Within PBE, KCsClI (P4/mmm, #123) (at 2 GPa) is found to have a conduction-band effective mass of 0.40 m_0.
Within PBE, Sn₂GeSiO₈ (P2/m, #10) (+1.5% biaxial strain in the (001) plane) is found to have a conduction-band effective mass of 0.22 m_0.
Within TPSS, a sheet of GeCrTe₃ is found to have a conduction-band effective mass of 0.62 m_0.
Within PBE+D3, In₃BP₄ (P4̄3m, #215) is found to have a conduction-band effective mass of 0.27 m_0.
14H-SiC (P3m1) (at 5 GPa) was studied in PBEsol, where its conduction-band effective mass equals 0.46 m_0. In experiments on SiC (α, P63mc) at ambient pressure, the electron mass is 0.6 m_e (averaged effective mass).
SnGe₂O₆ (C222, #21) was studied in RPBE, where its conduction-band effective mass equals 0.38 m_0.
ScInN₂ (C2, #5) was studied in PBE, where its conduction-band effective mass equals 0.21 m_0.
BaPbTi₂O₆ (Amm2, #38) (-1.5% biaxial strain in the (001) plane) was studied in PBEsol, where its conduction-band effective mass equals 0.72 m_0.
Within RPBE+D3, Al₄P₃As (Pm, #6) (remark: doubtful) is found to have a conduction-band effective mass of 0.33 m_0.
Within PBE, titanium dioxide-II (-3% uniaxial strain along [010]) (remark: doubtful) is found to have a conduction-band effective mass of 2.01 m_0. Experimentally, unstrained TiO2 (anatase, I41/amd) has an electron mass of 1 m_e (smallest effective mass, slightly oxygen-deficient).
Within PBEsol, CdHg₂Zn₂Te₅ (Imm2, #44) (remark: doubtful: the gap is so narrow that the bands may be inverted) is found to have a conduction-band effective mass of 0.03 m_0.
Within LDA, Cd₃MgZn₂O₆ (P31m, #157) (remark: doubtful: the gap is so narrow that the bands may be inverted) is found to have a conduction-band effective mass of 0.09 m_0.
Within AM05, LaScB₂Te₆ (R3̄, #148) is found to have a conduction-band effective mass of 0.71 m_0.
InGa₂Al₃N₆ (P3m1, #156) (-1% uniaxial strain along [0001]) was studied in PBEsol, where its conduction-band effective mass equals 0.25 m_0.
Within r²SCAN, Li₂CdSiTe₄ (I4̄, #82) (+6.75% shear strain between [100] and [001]) (remark: doubtful) is found to have a conduction-band effective mass of 0.63 m_0.
Within PBE, GaAlAs₂ (P3m1, #156) is found to have a conduction-band effective mass of 0.07 m_0.
Cd₃MnS₄ (Amm2, #38) was studied in PBEsol, where its conduction-band effective mass equals 0.11 m_0.
Within LDA, Ga₂Al₂AsSb₃ (R3m, #160) (-1.5% uniaxial strain along [0001]) is found to have a conduction-band effective mass of 0.16 m_0.
Within GLLB-SC, In₂PAs (P3m1, #156) is found to have a conduction-band effective mass of 0.04 m_0.
Pb₂HfTiO₆ (P4mm, #99) was studied in r²SCAN (remark: doubtful), where its conduction-band effective mass equals 1.02 m_0.
W4S3Se5 (P3m1) (+2% biaxial strain in the (0001) plane) was studied in r²SCAN+D3(BJ), where its conduction-band effective mass equals 0.40 m_0.
Within LDA, BaSrZr₂O₆ (P4/mmm, #123) (+3.6% biaxial strain in the (001) plane, other dimensions held) is found to have a conduction-band effective mass of 0.50 m_0.
GeSi₆C₇ (R3m, #160) was studied in GFN1-xTB (tight binding), where its conduction-band effective mass equals 0.64 m_0.
LaLuAl2O6 (I-42m) was studied in WC, where its conduction-band effective mass equals 0.75 m_0.